Simulation summary

Formula, Functional, Remark, ΔE (surface-bond-breaking vs lowest-energy intact configuration) [eV]
"Ru cluster of 6 atoms on the Si(111) surface, each top Si site bearing a single CH₃", r2SCAN+rVV10, "this method missed its lab check; reactions weren't searched for, so a lower one may exist", 0.67